La2PdPtBi2 (space group I-42d) was studied in DFT-HSE06, where its magnetization M equals 0.0 μB per atom.

Zn3H2Cl4 (space group C2) was studied in DFT-r2SCAN, where its magnetization M equals 0.0 μB per atom.

Within DFT-r2SCAN, TiLi₃Cl₆ (space group Pmma) is found to have a magnetization M of 0.0 μB per atom.

Within DFT-r2SCAN, SnAg₂Na₂ (space group Fdd2) is found to have a magnetization M of 0.0 μB per atom.